Si2Cl6* dissociation to 2 SiCl3* on the Si termination of CoSi2(111), precovered with 8.1 Cl per nm², A = 1.12 nm²
functional: rev-vdW-DF2
remark: this method missed its lab check on clean surfaces' barriers; the surface itself rearranges; the barrier may be too high, as the path starts above the reactants' lowest state; the layer rearranges into a higher form than its reference, and a lower one may exist; only an estimate, as no saddle converged; further bonds break past the saddle
activation energy from the adsorbed reactant: 5.71 eV

elementary step HCOOH(ad) → COOH(ad) + H(ad) on acac-modified Ir(111) (ligand density 1.9 nm⁻²), 1.61 nm² cell, acac: acetylacetonate
functional: rev-vdW-DF2
remark: this method missed its lab check on clean surfaces' barriers
activation energy from the adsorbed reactant: 0.46 eV
E_a of the reverse step, with the products adsorbed apart as the reference: 1.35 eV